Simulation summary

Calculations on the (100) surface of MgCd2Hg2S5 (space group I-4m2) (8.3 Å film) with HSE06 yield an ionization potential of 6.4 eV. With PBEsol, we obtain for the BaHfSe$_{3}$ (001) surface (space group Cmcm) (10.4 Å film) an ionization potential of 4.8 eV. Calculations on the (110) surface of BaI2O6 (space group C2/c) (12.3 Å film) with r2SCAN yield an ionization potential of 6.7 eV. With PBEsol, we obtain for the Li$_{3}$AlGa$_{2}$O$_{6}$ (010) surface (space group Cm) (4.6 Å film) an ionization potential of 6.2 eV. Calculations on the (010) surface of CsRbTlBi (space group Imm2) (15.7 Å film) with HSE06 yield an ionization potential of 2.3 eV. With r2SCAN, we obtain for the K$_{2}$CuNbSe$_{4}$ (010) surface (space group Fddd) (16.7 Å film) an ionization potential of 4.8 eV. With r2SCAN, we obtain for S$_{Se}$ in a sheet of SbSeCl (1 in 10) an ionization potential of 6.2 eV. With r2SCAN, we obtain for a 2D form of SnPt$_{3}$S$_{8}$ (space group P2/m) (3 layers) an ionization potential of 6.3 eV. With r2SCAN, we obtain for the HgZn$_{2}$S$_{2}$Se (11-20) surface (space group P3m1) (9.9 Å film) an ionization potential of 6.0 eV. With PBEsol, we obtain for the RbHS (100) surface (space group Cmcm) (9.8 Å film) an ionization potential of 4.4 eV. With mBEEF, we obtain for a 2D form of SrI$_{2}$ (space group R-3m) (3 layers) an ionization potential of 7.3 eV. With rev-vdW-DF2, we obtain for the GaB$_{3}$N$_{3}$P (11-20) surface (space group P3m1) (4.3 Å film) an ionization potential of 5.3 eV.